Crystal	Symmetry	Case	Functional	Remark	Result
intermetallic Ta₂V₃Co	R3̄m, rhombohedral	-	MS-B86bl	-	electronic DOS in a window of about ±0.4 eV centered on the Fermi energy 1.067 states/eV per atom
intermetallic MgZrRh	P4/nmm, tetragonal	substitutional Ag on the Mg site, 1/18 substitution	r²SCAN+SOC	-	electronic DOS in a window of about ±0.4 eV centered on the Fermi energy 0.594 states/eV per atom
Rb₂Au₂SeTe (010) surface	Amm2, orthorhombic	10.5 Å thick layer	LDA	doubtful: the cells may differ in a second way, such as a distortion that only some of them made, so their differences needn't come from the stated change	ionization potential 4.26 eV
In₃Al₂P₃Sb₂	R3m, rhombohedral	-	r²SCAN	-	enthalpy of formation -0.32 eV per atom